Computed values

r²SCAN on r²SCAN+rVV10 geometries gives a freestanding ZrO2 membrane with (110) faces and 2 cation layers, derived from the tetragonal P42/nmc polymorph (indexed on a 3.6 × 3.6 × 5.2 Å cell, with 2 H2O taken up on each face per 26 Å² cell) (remark: the same calculation in r2SCAN+rVV10 missed its lab check) a γ_surf (mean of both faces, relative to the crystal and free H2O at 0 K) of -0.2 J/m².
r²SCAN on r²SCAN+rVV10 geometries predicts that a vacuum-separated HfO2 (100) slab containing 6 cation planes and constructed from the antipolar orthorhombic structure (space group Pbca) (indexed on a 10.0 × 5.2 × 5.0 Å cell, with 2 HF taken up on each face per 26 Å² cell) (remark: not checked against measurements) has a γ_surf (mean of both faces, relative to the crystal and free HF at 0 K) of -0.9 J/m², a relative energy ΔE taking the bulk m-phase (P21/c) and isolated HF at 0 K as zero of -208.8 meV per cation, an E_rel of the parent crystal (reference: bulk monoclinic P21/c) of 44.1 meV per cation and a ΔE per adsorbed HF with respect to the clean film (negative when adsorption is favored) of -2.492 eV.
one-shot HSE06 on r²SCAN+rVV10 orbitals and geometries predicts that a free-standing (001) film of 4 cation layers cut from monoclinic (P21/c) Hf0.5Zr0.5O2 (Hf and Zr in alternate planes, with 2 × (O replaced by 2 F) on each face per 27 Å² cell) (remark: not checked against measurements) has a γ_surf (mean of both faces, relative to the crystal and free HF and H2O at 0 K) of -1.0 J/m², a formation energy relative to bulk monoclinic P21/c and gas-phase HF and H2O at 0 K of -406.5 meV per cation, an E_rel of the parent crystal (reference: bulk monoclinic P21/c) of 0.1 meV per cation, a ΔE per O → 2 F exchange vs. the bare slab (HF in, H2O out, negative if favorable) of -2.073 eV and an IP − IP_bare (each from the bulk valence band edge and averaged over both faces) of 1.74 eV.